Calculated properties

[HSEsol] Zn8BS9 (space group Cm), close pair (remark: doubtful: it includes the strain energy of another functional's geometry): E_int of the pair (< 0 for attraction) = -1.059 eV
[SOGGA] Nb10LiGa7 (space group P1), middle pair (remark: doubtful: it includes the strain energy of another functional's geometry): E_int of the pair (< 0 for attraction) = -0.004 eV
[HSE] Sc2PdPt8Bi (space group I4/mmm), far pair (remark: doubtful: it includes the strain energy of another functional's geometry): E_int of the pair (< 0 for attraction) = -0.040 eV
[HSE06+D3(BJ)] Se18S8I (space group C2), middle pair (remark: doubtful: it includes the strain energy of another functional's geometry): E_int of the pair (< 0 for attraction) = -0.263 eV
[WC] K8BC7 (space group C222), close pair (remark: doubtful: it includes the strain energy of another functional's geometry): E_int of the pair (< 0 for attraction) = -0.725 eV
[LDA] ordered Na2CaGeI0.5Cl5.5 (space group P1), far pair (remark: doubtful: it includes the strain energy of another functional's geometry): E_int of the pair (< 0 for attraction) = 0.168 eV
[PET-OMat-S (machine-learned potential)] Gd2Nb2PO7 (space group P1), far pair: E_int of the pair (< 0 for attraction) = -1.666 eV
[optPBE-vdW] Cd2Sn4Zn2O7N (space group P1), close pair (remark: doubtful: it includes the strain energy of another functional's geometry): E_int of the pair (< 0 for attraction) = -0.043 eV
[optB88-vdW] Mg4Pd9AuP4 (space group Cmmm), middle pair (remark: doubtful: it includes the strain energy of another functional's geometry): E_int of the pair (< 0 for attraction) = 0.048 eV
[HSE] La6Sc3CoPt5 (space group Cmmm), close pair (remark: doubtful: it includes the strain energy of another functional's geometry): E_int of the pair (< 0 for attraction) = 0.063 eV
[r2SCAN+rVV10] Pt7SbS8 (space group P1), far pair: E_int of the pair (< 0 for attraction) = 0.551 eV
[r2SCAN+SOC] Nb12Al13Co (space group P1), middle pair (remark: doubtful: it includes the strain energy of another functional's geometry): E_int of the pair (< 0 for attraction) = 0.270 eV